Computed values

## PbO [Pmn21], sheet, 4 layers
HSE06@PBE results
E$_{vac}$ − E$_{VBM}$: 5.45 eV